DFT results

| compound | space group | system | functional | remark | formation enthalpy [eV] |
|---|---|---|---|---|---|
| TiAl$_7$ | C2/m, no. 12 | $\mathrm{Va_{Al}}$[0] defect (site 2 of 4), supercell of 32 atoms, under aluminum-rich conditions | optB86b-vdW | doubtful: it includes the strain energy of another functional's geometry | 0.64 |
| ordered Hf$_{0.25}$Zr$_{0.75}$Se$_{1.5}$Te$_{0.5}$ | P3m1, no. 156 | $\mathrm{Te_{i}}$[0] defect, 36-atom supercell, elemental reference states | rVV10 | - | 2.25 |
| TaMnIrRh | I-4m2 | neutral Mn-on-Rh antisite, 32-atom cell, from the pure elements | HSE06 | doubtful: it includes the strain energy of another functional's geometry | 1.56 |
| ScZrBi | I4/mmm, no. 139 | $\mathrm{Va_{Sc}}$[0] defect, 30-atom supercell, elemental reference states | HSE06 | doubtful: it includes the strain energy of another functional's geometry | 1.73 |
| BaCuCrTe$_3$ | P2$_1$/m, no. 11 | $\mathrm{Va_{Ba}}$[0] defect, 24-atom supercell, elemental reference states | HSE06 | doubtful: it includes the strain energy of another functional's geometry | 4.54 |
| Zr3Rh2AuAl3 | P-62m | neutral N interstitial, 27-atom cell, from the pure elements | PET-OMAD-S (machine-learned potential) | - | -1.02 |
| AsSe2 | - | neutral Se vacancy (next to 1 As) in a sheet, 30-atom cell, Se-rich | MACE-MPA-0 (machine-learned potential) | - | 1.06 |
| V$_6$IrAl | Pm-3, no. 200 | $\mathrm{Va_{Ir}}$[0] defect, 32-atom supercell, elemental reference states | HSE06 | doubtful: it includes the strain energy of another functional's geometry | 6.17 |